DFT results

- Al5Co2 in R-3m, (11-20) facet, slab thickness = 6.9 Å: PBEsol net spin moment 0.25 μ_B/atom
- CoCu5Pt in Cm: HSE06 net spin moment 0.30 μ_B/atom
- CrS5SeTa2 in Cm: HISS net spin moment 0.22 μ_B/atom
- FeMnPtTi in F-43m: LDA net spin moment 1.22 μ_B/atom